We ran r²SCAN on KBa<sub>2</sub>TaO<sub>5</sub> [Immm] and found that its calculated density is 6.050 g cm⁻³, its avg. NN distance r<sub>NN</sub> is 2.267 Å, its lattice parameter a is 4.039 Å, its unit-cell edge length b is 6.430 Å, its c-axis length is 12.15 Å and its mean distance between the potassium site and the 10 closest atoms is 3.127 Å.
When YAgSe<sub>2</sub> [C2/m] is calculated with HSE, the calculated density is 5.579 g cm⁻³, the avg. NN distance r<sub>NN</sub> is 2.705 Å, the lattice parameter a is 15.59 Å, the unit-cell edge length b is 4.192 Å, the c-axis length is 7.215 Å and the lattice parameter β (conventional cell) is 116.4 °. Measurements on YAgSe2 (orthorhombic, AgErSe2 type, P212121) find a density of 5.79 g/cm³ (X-ray density).
When lithium metastannate [Cmc2<sub>1</sub>] is calculated with GGA-PBEsol, the average electron effective mass is 0.44 mₑ.
When Ba2MgS2Br2 [I4/mmm] (+2% biaxial strain in the (100) plane) is calculated with r²SCAN, the ΔE vs. the undeformed cell is 5.295 meV per atom and the average in-plane stress (tensile positive) is 1.381 GPa.
When CaB<sub>2</sub>SiO<sub>6</sub> [R-3] is calculated with GGA-PBEsol, the isotropic shear modulus μ (Hill approximation) is 79.69 GPa, the VRH-averaged elastic modulus E is 202.8 GPa, the single-crystal elastic constant C11 is 376.5 GPa, the single-crystal elastic constant C12 is 94.22 GPa and the single-crystal elastic constant C13 is 81.52 GPa.
When ScZn<sub>2</sub>BiO<sub>6</sub> [R3] is calculated with r²SCAN (remark: doubtful), the directionally averaged hole effective mass (harmonic mean) is 3.463 mₑ.
When SnZrSSe3 [P3m1] is calculated with r²SCAN+D3(BJ), the calculated density is 5.303 g cm⁻³, the avg. NN distance r<sub>NN</sub> is 2.659 Å, the lattice parameter a is 3.764 Å, the c-axis length is 12.22 Å and the mean distance between the zirconium site and the 6 closest atoms is 2.685 Å.
We ran rev-vdW-DF2 on NiCu<sub>3</sub>Ga<sub>2</sub> [P-3m1] (remark: doubtful: it includes the strain energy of another functional's geometry) and found that its formation energy per atom is 0.05 eV per atom.
When CsAg<sub>5</sub>Bi<sub>2</sub> [P3m1] is calculated with r²SCAN, the average volume per atom is 28.7 Å^3/atom.
We ran GGA-PBEsol on ZrPd<sub>3</sub>Si<sub>2</sub> [P6/mmm] and found that its near-Fermi-level density of states (DOS, window half-width ≈ 0.2 eV) is 1.009 states/eV per atom, its isotropic shear modulus μ (Hill approximation) is 50.68 GPa, its VRH-averaged elastic modulus E is 138.8 GPa, its single-crystal elastic constant C11 is 215.9 GPa, its single-crystal elastic constant C12 is 133.8 GPa and its single-crystal elastic constant C13 is 157.6 GPa.
We ran HSE on barium fluorotitanate [Fm-3m] and found that its calculated smallest direct gap is 7.269 eV.
We ran HSE on W<sub>2</sub>Nb [Cmcm] ((100) biaxial strain, ε = +2.4%) and found that its calculated electronic band gap is 0.00 eV.